Computed values

Calculations on gaseous Si(OMe)2(OEt) (name: ethoxodimethoxosilicon) with binary-encounter-Bethe (BEB) theory on Hartree-Fock orbitals with an ωB97M-V threshold (remark: not checked against measurements) yield a maximum total ionisation cross section by electron impact of 17.7 Å² and a position of the maximum in the electron ionisation cross-section of 83 eV.

With binary-encounter-Bethe (BEB) theory on Hartree-Fock orbitals with an ωB97M-V threshold, we obtain for gaseous Zr(NMe2)2(OH) (name: bis(dimethylamido)(hydroxo)zirconium) (remark: not checked against measurements; Hartree-Fock's electronic state may differ from DFT's) a maximum total ionisation cross section by electron impact of 22.2 Å² and a position of the maximum in the electron ionisation cross-section of 76 eV.

With binary-encounter-Bethe (BEB) theory on Hartree-Fock orbitals with an ωB97M-V threshold, we obtain for gaseous TiCl4(NH3) (name: amminetetrachlorotitanium) (remark: not checked against measurements; Hartree-Fock's electronic state may differ from DFT's) a maximum total ionisation cross section by electron impact of 18.0 Å² and a position of the maximum in the electron ionisation cross-section of 73 eV.

With binary-encounter-Bethe (BEB) theory on Hartree-Fock orbitals with an ωB97M-V threshold, we obtain for gaseous SnF2(NH2) (name: amidodifluorotin) (remark: not checked against measurements) a maximum total ionisation cross section by electron impact of 7.32 Å² and a position of the maximum in the electron ionisation cross-section of 92 eV.

Calculations on gaseous SnCl3(NSi2H6) (name: trichloro(disilylamido)tin) with binary-encounter-Bethe (BEB) theory on Hartree-Fock orbitals with an ωB97M-V threshold (remark: not checked against measurements) yield a maximum total ionisation cross section by electron impact of 21.2 Å² and a position of the maximum in the electron ionisation cross-section of 69 eV.

Calculations on gaseous BiF2 (name: bismuth difluoride) with binary-encounter-Bethe (BEB) theory on Hartree-Fock orbitals with an ωB97M-V threshold (remark: not checked against measurements) yield a maximum total ionisation cross section by electron impact of 5.65 Å² and a position of the maximum in the electron ionisation cross-section of 90 eV.

With binary-encounter-Bethe (BEB) theory on Hartree-Fock orbitals with an ωB97M-V threshold, we obtain for gaseous Zr(GeH3)Cl3 (name: trichloro(germyl)zirconium) (remark: not checked against measurements; Hartree-Fock's electronic state may differ from DFT's) a maximum total ionisation cross section by electron impact of 17.1 Å² and a position of the maximum in the electron ionisation cross-section of 68 eV.

With binary-encounter-Bethe (BEB) theory on Hartree-Fock orbitals with an ωB97M-V threshold, we obtain for gaseous BiH2 (name: bismuth dihydride) (remark: not checked against measurements) a maximum total ionisation cross section by electron impact of 6.25 Å² and a position of the maximum in the electron ionisation cross-section of 48 eV.

With binary-encounter-Bethe (BEB) theory on Hartree-Fock orbitals with an ωB97M-V threshold, we obtain for gaseous BMe (name: methylboron) (remark: not checked against measurements) a maximum total ionisation cross section by electron impact of 5.25 Å² and a position of the maximum in the electron ionisation cross-section of 66 eV.

With binary-encounter-Bethe (BEB) theory on Hartree-Fock orbitals with an ωB97M-V threshold, we obtain for gaseous IrH2F (name: fluorodihydridoiridium) (remark: not checked against measurements; Hartree-Fock's electronic state may differ from DFT's) a maximum total ionisation cross section by electron impact of 7.58 Å² and a position of the maximum in the electron ionisation cross-section of 84 eV.

Calculations on gaseous SnMe2I2 (name: diiododimethyltin) with binary-encounter-Bethe (BEB) theory on Hartree-Fock orbitals with an ωB97M-V threshold (remark: not checked against measurements) yield a maximum total ionisation cross section by electron impact of 19.9 Å² and a position of the maximum in the electron ionisation cross-section of 58 eV.

With binary-encounter-Bethe (BEB) theory on Hartree-Fock orbitals with an ωB97M-V threshold, we obtain for gaseous Mo(CO)(NO) (name: carbonyl(nitrosyl)molybdenum) (remark: not checked against measurements; its ionization threshold is unsure; Hartree-Fock's electronic state may differ from DFT's; a ground state's spin is unsure) a maximum total ionisation cross section by electron impact of 10.8 Å² and a position of the maximum in the electron ionisation cross-section of 84 eV.

Calculations on gaseous ReO2(OMe) (name: methoxodioxorhenium) with binary-encounter-Bethe (BEB) theory on Hartree-Fock orbitals with an ωB97M-V threshold (remark: not checked against measurements; Hartree-Fock's electronic state may differ from DFT's) yield a maximum total ionisation cross section by electron impact of 10.6 Å² and a position of the maximum in the electron ionisation cross-section of 91 eV.

With binary-encounter-Bethe (BEB) theory on Hartree-Fock orbitals with an ωB97M-V threshold, we obtain for gaseous TiCl3 (name: titanium trichloride) (remark: not checked against measurements; Hartree-Fock's electronic state may differ from DFT's) a maximum total ionisation cross section by electron impact of 12.5 Å² and a position of the maximum in the electron ionisation cross-section of 70 eV.

With binary-encounter-Bethe (BEB) theory on Hartree-Fock orbitals with an ωB97M-V threshold, we obtain for gaseous MoCl2(OEt) (name: dichloro(ethoxo)molybdenum) (remark: not checked against measurements; Hartree-Fock's electronic state may differ from DFT's) a maximum total ionisation cross section by electron impact of 16.7 Å² and a position of the maximum in the electron ionisation cross-section of 78 eV.

Calculations on gaseous Y(OMe) (name: methoxoyttrium) with binary-encounter-Bethe (BEB) theory on Hartree-Fock orbitals with an ωB97M-V threshold (remark: not checked against measurements; Hartree-Fock's electronic state may differ from DFT's) yield a maximum total ionisation cross section by electron impact of 10.3 Å² and a position of the maximum in the electron ionisation cross-section of 56 eV.